Computed values

Crystal	Symmetry	Theory	Result
Ni₂Sn	P6₃/mmc	DFT-r2SCAN	mass per unit volume 9.61 g/cm3; signed distance to the hull of all other phases (positive above) 84 meV atom⁻¹; cohesive energy of the solid 4.28 eV/atom; total density of states (TDOS) at E_F 0.60 per eV per atom
Bi₂₀Se₃	R-3m	r2SCAN+D4	mass per unit volume 9.29 g/cm3; signed distance to the hull of all other phases (positive above) 7 meV atom⁻¹; total density of states (TDOS) at E_F 0.09 per eV per atom